DFT results

TiNb2Al8 (C2/m); DFT (LDA) (remark: doubtful: it includes the strain energy of another functional's geometry); ΔH_mix relative to Nb3Al8 (C2/m) and Ti3Al8 (C2/m) 4.568 meV/atom
Ti2NbAl8 (Cm, #8); DFT (LDA) (remark: doubtful: it includes the strain energy of another functional's geometry); ΔH_mix relative to Nb3Al8 (C2/m) and Ti3Al8 (C2/m) -5.495 meV/atom